Computed values

Formula, Case, Method, Remark, Quadrupole coupling C_Q of ¹⁷O [MHz]
amorphous InGaZnO4 of low density (5.24 g/cm³), "O atom (bonded to 1 In and 3 Zn; 3.07 Å from the defect) at an O vacancy (charge 0; the missing O was bonded to 1 Ga and 2 Zn; nearest metals Ga at 1.6 Å, Zn at 1.7 Å, Zn at 2.1 Å, Zn at 2.9 Å and Ga at 3.0 Å)", LAK on r2SCAN geometries, such values missed their lab check; a learned potential made the glass; includes a lasting rearrangement of the glass, 1.71